{"compound": "orthorhombic gadolinium indate", "system": "ion: O, by: vacancy, directions: 3", "method": "r2SCAN (on a learned potential's structures, which DFT didn't relax again where its forces were small, with any size correction from that potential's own relaxations)", "remark": "here with no correction for the supercell's size", "3D O vacancy migration barrier [eV]": 0.58}